DFT results

CHfN2Nb2 in I4mm, no. 107
functional: PET-OMat-S (machine-learned potential)
E_form: -1.13 eV per atom

BTa in Cmcm, no. 63, substitutional Nb impurity at the Ta site, substitution level 1/14
functional: v2-sregTM
average DOS within approximately ±0.4 eV of the Fermi level: 0.212 states/eV per atom

AlGeNi4 in Pmc21, no. 26
functional: WC
average DOS within approximately ±0.4 eV of the Fermi level: 0.534 states/eV per atom

AlRuZr in P31m, no. 157, neutral Zr on the Al site, 27 atoms per supercell, pure elements as reference
functional: SCAN
remark: doubtful: it includes the strain energy of another functional's geometry
formation energy E_f: 1.12 eV